According to r2SCAN+rVV10, GeIrS3 (P2_1/m) has a magnitude of the Ir quadrupole coupling constant of 185 MHz and an Ir NQR frequency ν_NQR (highest line) of 98.4 MHz. According to DFT (r2SCAN), amorphous Fe65B28C7 (remark: a learned potential made the glass) has a Young's modulus of 186.944 GPa. At the r2SCAN + SOC level, p-type conduction in LaAgSnTe3 (P2_1/m) (remark: The undoped crystal's own electrons and holes change the coefficient by 10 μV/K or more up to 10¹⁸ per cm³ at 900 K, and the second set's often at heavier doping and lower temperature too. Those values hang on the gap, and on giving electrons and holes the same relaxation time. r2SCAN usually makes a gap too narrow. HSE06 gives these bands a gap of 1.11 eV) shows a (S²σ/τ)_max at T = 900 K of 15 ×10¹⁰ W/(m K² s). At the DFT (r2SCAN) level, Ag2Al2TeS3 (C2) shows a √⟨u_a²⟩ of Te at 298 K of 0.142 Å, an rms displacement u_rms of Te along [010] at T = 298 K of 0.110 Å, a root-mean-square displacement of tellurium along the c axis at 298 K of 0.115 Å, a √⟨u_a²⟩ of S at 298 K of 0.111 Å, an rms displacement u_rms of S along [010] at T = 298 K of 0.111 Å and a root-mean-square displacement of sulfur along the c axis at 298 K of 0.112 Å. At the r2SCAN with HSE06 band edges level, Sb on Sn's site in Ruddlesden-Popper Sr2SnO4 (I4/mmm) (in the growth that favours it most) shows a defect formation energy E^f for a mid-gap Fermi level of -0.57 eV. At the r2SCAN + SOC level, Sc5CoNi4 (P4/mmm) shows an anisotropy constant K of -0.026 MJ/m³ and an E_MCA of -0.025 meV per magnetic atom. According to r2SCAN + SOC, SrAg2MnS4 (I-42m) has an anisotropy constant K of 0.39 MJ/m³, an E_MCA of 0.42 meV per magnetic atom, an anisotropy field of 4.4 T, a κ (magnetic hardness) of 3.14 and a theoretical limit of the magnetic energy product (BH)_max of 10 kJ/m³. According to r2SCAN with HSE06 band edges, interstitial Ta in beta-TaON (P21/c) (in the growth that favours it most) (remark: further charges may be stable) has a defect formation energy at the valence band maximum (q = +3) of -2.13 eV and a defect formation energy at the valence band maximum (q = +2) of 0.01 eV. At the AM05 level, body-centered cubic potassium shows a stiffness matrix element C33 of 3.9 GPa. At the r2SCAN + SOC level, BaMnF6 (R-3) shows a μ_orb of Mn (spins ∥ a) of -0.016 μ_B. At the hybrid DFT (HSE06) level, DyVO3 (P2_1/c) (remark: 4f moments left out) shows a magnitude of the largest V magnetic moment within atomic spheres of 1.50 μ_B. Experiment gives DyVO3 (distorted perovskite, Pnma) an ordered moment of 1.2 μB (for V, 4.2 K, neutron diffraction). At the r2SCAN+rVV10 with HSE06 band edges level, a Cd(i) center in MgCd3Te4 (P-43m) (growth conditions giving the lowest defect formation energy) (remark: further charges may be stable) shows a defect formation energy at the valence band maximum (q = +2) of -1.02 eV, a defect formation energy at the valence band maximum (q = +1) of 0.58 eV and a defect formation energy at the valence band maximum (q = 0) of 2.12 eV. According to r2SCAN+rVV10, Fm-3m Al(111) on Cmc21 Si2N2O(100) (remark: this method failed a lab check: work of separation) has a work of separation (WoS) of 2.21 J/m2. At the G0W0@PBE level, PbVO2(SeO3)F (Pbca) (on the r2SCAN structure) shows a calculated VBM–CBM gap of 4.71 eV. As measured, PbVO2(SeO3)F (orthorhombic) has a band gap of 2.69 eV. According to r2SCAN + SOC, FeCo6Pt (C2/m) has a local orbital moment on Fe with [1 0 0.92] as the spin quantisation axis of 0.059 μ_B, a local orbital moment on Pt with [1 0 0.92] as the spin quantisation axis of 0.114 μ_B, a local orbital moment on Fe with [−0.54 0 1] as the spin quantisation axis of 0.054 μ_B and a local orbital moment on Pt with [−0.54 0 1] as the spin quantisation axis of 0.108 μ_B. At the DFT (r2SCAN) level, the Mössbauer hyperfine parameters of 193Ir in Y3Mg3IrCuAl (P-6) shows a quadrupole splitting ΔE_Q of Ir of 4.57 mm/s, an iridium electric field gradient (V_zz) of 29.6 ×10²¹ V/m² and an EFG asymmetry parameter η at the Ir site of 0.00. At the DFT (r2SCAN) level, YIr4B4 (P4_2/n) shows a position of the lowest plasmon resonance of 21.63 eV and a hyperbolic bandwidth of 0.00 eV. At the r2SCAN+rVV10 level, the Mössbauer hyperfine parameters of 197Au in FeAuTe4 (C2/m) shows a quadrupole splitting ΔE_Q of Au of -1.65 mm/s, a gold electric field gradient (V_zz) of -15.5 ×10²¹ V/m² and an EFG asymmetry parameter η at the Au site of 0.10. At the r2SCAN + SOC level, SrYCuTe3 (Cmcm) (remark: The undoped crystal's own electrons and holes change the coefficient by 10 μV/K or more up to 10¹⁹ per cm³ at 900 K, and the second set's often at heavier doping and lower temperature too. Those values hang on the gap, and on giving electrons and holes the same relaxation time. r2SCAN usually makes a gap too narrow. HSE06 gives these bands a gap of 0.97 eV) shows a ratio of c-axis electrical conductivity to relaxation time at 300 K without doping of 3.1e-06 ×10¹⁸ per Ω m s. According to DFT (r2SCAN), Ti6IrSn2 (P-62m) has an iridium electric field gradient (V_zz) of 46.7 ×10²¹ V/m², an EFG asymmetry parameter η at the Ir site of 0.04, a magnitude of the Ir quadrupole coupling constant of 922 MHz and an Ir NQR frequency ν_NQR (highest line) of 461 MHz. At the DFT (r2SCAN) level, Ba3MgSi2O8 (P-3) (T = 300 K) shows a percent 4-phonon contribution to τ⁻¹ of heat-carrying phonons of 19. According to r2SCAN+rVV10 with HSE06 band edges, the BiTeCl/GaSe vdW heterojunction has a conduction-band offset (top layer minus the bottom layer) of -2.467 eV. At the r2SCAN+rVV10 with HSE06 band edges level, SrSiO3(10-1) [C2/c] covered by LaSeF(0001) [P6_3/mmc] shows a valence-band offset (film minus the substrate) of 2.10 eV and a conduction-band offset (film minus the substrate) of -1.91 eV. According to DD-RSH-CAM, an O(i) center in Ge(SeO3)2 (Pa-3) (remark: further charges may be stable) has a transition level ε(1+/2+) measured from the VBM of 1.51 eV and a transition level ε(1+/2+) measured down from the CBM of 5.44 eV. At the r2SCAN+U level, a statistically disordered mixed crystal of Ni0.25Mg1.75GeO4 (Fd-3m) shows a net spin moment m_s of 0.00 μB per atom. At the r2SCAN+rVV10 shifted to the HSE06 gap level, Rb2Tl2Se2S (C2/m) shows a threshold energy for direct absorption of 10 per micrometer of 0.99 eV. According to r2SCAN + SOC, PbMnO(BO3) (Pnma) has an anisotropy constant K of 0.33 MJ/m³, an E_MCA of 0.18 meV per magnetic atom, an anisotropy field of 1.6 T, a κ (magnetic hardness) of 1.21 and a theoretical limit of the magnetic energy product (BH)_max of 57 kJ/m³. At the DFT (r2SCAN) level, La2Mg4NiIr (Amm2) shows a magnitude of the Ir quadrupole coupling constant of 556 MHz and an Ir NQR frequency ν_NQR (highest line) of 319 MHz. At the r2SCAN + SOC level, FeCoP (P-62m) shows an anisotropy constant K of -0.93 MJ/m³ and an E_MCA of -0.094 meV per magnetic atom. According to r2SCAN + SOC, Hf2FeAg (P4/mmm) has an anisotropy constant K of -1.84 MJ/m³ and an E_MCA of -0.82 meV per magnetic atom. At the r2SCAN with HSE06 band edges level, a V(W) center in Aurivillius-phase Bi2W2O9 (Pbcn) (growth conditions giving the lowest defect formation energy) shows a defect formation energy at the valence band maximum (q = +1) of 6.38 eV, a defect formation energy at the valence band maximum (q = -1) of 8.56 eV and a defect formation energy at the valence band maximum (q = -3) of 12.35 eV. At the r2SCAN+rVV10 level, Cu2Br13 (P-1) shows a T_N of 3.8 K.